Crystal, Space group, System, Theory, Remark, Result
gaseous Zr(OH), -, -, PBE0-D3(BJ), -, Zr-O bond length (central atom to ligand) 1.857 angstrom; IAO net atomic charge on the central zirconium atom 0.27 e; net Bader charge on the Zr center 0.65 e
amorphous In-Ga-Zn oxide (In:Ga:Zn = 1:2:1), -, "O atom (bonded to 2 In and 2 Zn; 3.56 Å from the defect) at an O vacancy holding one H (charge +1; as H on metal; the missing O was bonded to 1 In, 1 Ga and 1 Zn; nearest metals Ga at 1.7 Å, Zn at 1.9 Å, In at 2.9 Å, Zn at 3.5 Å and Ga at 3.5 Å)", r²SCAN, such values missed their lab check; a learned potential made the glass; includes a lasting rearrangement of the glass, nuclear quadrupole coupling constant C_Q of ¹⁷O 1.46 MHz; electric field gradient asymmetry parameter 0.57
gaseous Ru(PH3), -, name: (phosphine)ruthenium, ωB97M-V without VV10//ωB97X-D3(BJ), "a species has a lower, rearranged form", dipole moment 0.65 D
"SiO2 (amorphous, surface OH: 4.1 nm⁻²)", -, "band of the N-C stretch of CH3 bonded to N (mixed with the N-C stretch of CH2 bonded to C and N; skeletal bend at Hf bonded to three N and O; the highest in wavenumber of 3 such; one mode per cell) at the reacting site after the step O-H* + Hf(NEtMe)4 → O-Hf(NEtMe)3* + HNEtMe, 1.5 nm² surface cell", rev-vdW-DF2, "one small patch, and a learned potential made the glass; the product may have lower forms", average length of the stretching bonds 1.451 angstrom
carbon-depositing step CCN* → CN* + C* on silicon-terminated Mo3Si(110), -, -, r2SCAN+rVV10//rev-vdW-DF2, the same calculation in rev-vdW-DF2 missed its lab check, activation energy (E_a) relative to the adsorbed reactant state 1.84 eV
layered hexagonal (held flat) GaN with Mg on 33.3% of the cation sites and Nb on 16.7% of the cation sites, -, "stress-free, one quasi-random Ga24Mg16Nb8N48 cell", r2SCAN+rVV10, -, effective coordination number (ECN) of N 4.4; average bond length of N 2.038 angstrom
intermediate in the aqueous oxidation of the Si-Si bond of Si(OH)3-SiH3 (a cluster model of silicon) by H2O2 with H3O⁺, -, "3 further explicit waters, etchant at 1 mol/L, its parts already together, multistep oxidation; at this point: adduct", ωB97M-V/SMD//B3LYP-D4, -, Si–Si(leaving group) Wiberg bond index 0.89; IAO net charge q(Si) of the central atom 1.50 e; leaving-silicon IAO charge 0.31 e
SiOCH(CH2N(CH3)2)(CH3) on NiSi2(111) with Si termination, -, -, RPBE//rev-vdW-DF2, the same calculation in rev-vdW-DF2 missed its lab check, "E_form relative to CH4, NH3, H2O, SiH4 and H2 gases 5.85 eV"
gas-phase reaction Ru(tmm)(CO)2 + Si(CH3)(OSiH3)3 → Ru(Si(OSiH3)3)(CH3)(tmm)(CO)2, -, second reactant: a molecular model of a methyl; surface modeled: a low-k organosilicate; tmm: trimethylenemethane, transition-state theory with Eckart tunneling on ωB97M-V//ωB97X-D3(BJ), "not checked against measurements; the pair has a much lower bound form, so the molecule may stay on the site instead", high-pressure-limit log₁₀(reaction efficiency per collision) at 100 °C -11.7; high-pressure-limit log₁₀(reaction efficiency per collision) at 200 °C -10.8; high-pressure-limit log₁₀(reaction efficiency per collision) at 300 °C -10.3; high-pressure-limit log₁₀(reaction efficiency per collision) at 400 °C -9.8
vacuum-separated ZrO2 (100) slab containing 6 cation layers and constructed from the monoclinic structure (space group P21/c), -, without adsorbed species, HSE06 on r2SCAN+rVV10 geometries, this method missed its lab check; the k-mesh can miss a band edge, depth of the bulk valence band maximum below the average of the two surface vacuum levels 8.52 eV
"reaction WCl5(g) + 9/4 Si2H6(g) → WSi2(s) + 5/2 SiCl2(g) + 27/4 H2(g), per WCl5 consumed", -, -, RPBE//rev-vdW-DF2, "this method missed its lab check, putting depositions too far uphill", "ΔE_elec of reaction -0.87 eV; free energy of reaction, ΔG_r, at 200 °C and a partial pressure of 1 bar for each gas -4.46 eV; free energy of reaction, ΔG_r, at 300 °C and a partial pressure of 1 bar for each gas -5.13 eV; free energy of reaction, ΔG_r, at 400 °C and a partial pressure of 1 bar for each gas -5.81 eV"
amorphous InGaO_x (In/Ga = 3/1), -, "In atom (bonded to 6 O; to 5 O without the defect; 3.34 Å from the defect) at interstitial H (charge -1; as H on metal; nearest metals Ga at 1.5 Å, In at 2.3 Å, In at 2.5 Å, In at 3.3 Å and Ga at 3.4 Å)", r²SCAN, "not checked against measurements; a learned potential made the glass; usually not the lowest form at this charge; includes a lasting rearrangement of the glass; without the cell's charged background, about 0.2 eV higher per unit of positive charge; with the core hole its sign may differ", initial-state chemical shift of the In 1s binding energy from its mean in the defect-free film 0.10 eV; initial-state indium 1s core-electron binding energy minus that of the same atom without the defect 0.05 eV
bare Ru(0001), -, "bis(ethylcyclopentadienyl)ruthenium adsorbed on a full inhibitor layer of hexafluoroacetylacetone (enol) (bound by Hhfac → C5HO2F6* + ½ H2; 2.5 per nm²), 1.57 nm² cell, gas at 10 Pa", transition-state theory on r2SCAN+rVV10, not checked against measurements; with estimated vibrations, "log10 of the equilibrium fractional coverage of the molecular (non-dissociated) precursor state at 250 °C, ignoring its reactions -8.0"
neutral Y atom interacting with a neutral Sb atom in vacuum, -, "zero of energy at infinitely separated atoms, lowest electronic state obtained", scalar-relativistic Hartree-Fock, not checked against measurements, V(r = 0.3 Å) 11606.3 eV; V(r = 0.35 Å) 7978.3 eV; V(r = 0.4 Å) 5496.9 eV; V(r = 0.45 Å) 3914.1 eV; V(r = 0.5 Å) 2887.8 eV; V(r = 0.6 Å) 1680.4 eV
gaseous In(O2CH)2, -, name: bis(formato)indium, ωB97M-V//ωB97X-D3(BJ), -, In 5s character of the excess-electron orbital in the relaxed anion 49 %; O 2p character of the excess-electron orbital in the relaxed anion 25 %; In 5p character of the excess-electron orbital in the relaxed anion 19 %; rms radius of the added electron's orbital at the anion equilibrium geometry 2.1 angstrom
Ti5Si3, P63/mcm, C on Si's site, RPBE, not checked against measurements, "formation energy relative to the most stable C site in the extreme Ti-rich limit, where a native defect has zero formation energy 1.08 eV; formation energy relative to the most stable C site in the extreme Si-rich limit, where a native defect has zero formation energy 3.46 eV; relative formation energy of C (most stable site = 0) at chemical potentials midway between the two limits 2.27 eV"